Simulation summary

hydroxylated α-Al2O3(0001) surface with 15.3 bridging OH groups per nm², O atom (in C4H10O2Sb; bonded to C and Sb; accepting an H bond from O; one of 2 alike) of the adsorbed product of the step O-H* + Sb(OEt)3 → O-Sb(OEt)2* + EtOH, coverage 0.73 per nm² by r²SCAN on r²SCAN+rVV10 geometries (remark: the product may have lower forms; less sure, as electrons probably drifted into a level that the hole pulls down) => Bader charge of O with the core hole (hole charge included) -0.72 e, change in adsorbate Bader electron population from the ground state to the core-hole state (overestimates electron transfer) 0.18
rutile GeO2 (P42/mnm), Al on Ge's site next to F on O's site, charge 0 by r2SCAN => 4-atom average of the O net atomic charge (Bader) at 2.9 Å from the defect center -1.29 e, 2-atom average of the O net atomic charge (Bader) at 3.5 Å from the defect center -1.28 e, Bader atomic charge at a single Ge site (distance to defect centre: 3.6 Å) 2.58 e, Bader atomic charge at a single O site (distance to defect centre: 4.6 Å) -1.31 e
A-type lanthanum(III) oxide, Zr–vacancy defect pair (Zr_{La}–V_{O}), charge +1, on the O site with 6 La at 2.73 Å, atom: O with 1 Zr at 2.23 Å, 4 La at 2.68 to 2.80 Å and 2 O at 2.78 to 2.80 Å, 2.2 Å from the defect by r2SCAN => ground-state Bader charge of O -1.43 e, change in O Bader charge relative to the perfect crystal 0.01 e
monoclinic HfO2 (P21/c), Ca on Hf's site next to interstitial Li, charge -1 by r2SCAN => 2-atom average of the O net atomic charge (Bader) at 1.8 Å from the defect center -1.33 e, Bader atomic charge at a single O site (distance to defect centre: 2.0 Å) -1.38 e, Bader atomic charge at a single O site (distance to defect centre: 2.4 Å) -1.35 e, mean net Bader charge of 2 oxygen atoms located 2.9 Å from the center of the defect (algebraically lower of 2 site types there) -1.35 e, O QTAIM charge (single atom, 2.9 Å from the defect centre, higher-valued of 2 site types there) -1.29 e, Bader atomic charge at a single Hf site (distance to defect centre: 3.0 Å) 2.64 e